DFT results

Task: estimate the DFT (r2SCAN) result for In2O14P4Sr (C2/c).
Answer: calculated minimum vertical gap between the valence and conduction bands 4.84 eV

Q: What does hybrid DFT (HSE06) give for potassium calcium plutonium oxide (K3CaPu2O9) (P-3m1)?
A: The calculated minimum vertical gap between the valence and conduction bands is 2.49 eV.

Q: What does hybrid DFT (HSE06) give for Mn3Sb(PO4)4 (Pm)?
A: The calculated minimum vertical gap between the valence and conduction bands is 1.33 eV and the calculated electronic band gap Eg with SOC included is 1.25 eV.

Q: What does r2SCAN+U+rVV10 give for cesium rubidium iron iodide (CsRbFeI4) (P-1)?
A: The calculated minimum vertical gap between the valence and conduction bands is 2.65 eV and the calculated electronic band gap Eg with SOC included is 2.57 eV.

Task: estimate the r2SCAN+U result for sodium radium plutonium oxide (NaRa2PuO6) (Fm-3m).
Answer: calculated minimum vertical gap between the valence and conduction bands 2.33 eV and calculated electronic band gap Eg with SOC included 1.73 eV

Q: What does hybrid DFT (HSE06) give for Na3La2ScSe6 (C2/m)?
A: The calculated minimum vertical gap between the valence and conduction bands is 2.95 eV, the calculated electronic band gap Eg with SOC included is 2.53 eV and the calculated minimum direct band gap with spin-orbit coupling is 2.93 eV.

Q: What does hybrid DFT (HSE06) give for gadolinium copper oxide (GdCu2O4) (I4_1/a)?
A: The calculated minimum vertical gap between the valence and conduction bands is 1.90 eV.

Task: estimate the hybrid DFT (HSE06) result for rubidium scandium plutonium chloride (RbScPuCl6) (P-31c).
Answer: calculated minimum vertical gap between the valence and conduction bands 1.10 eV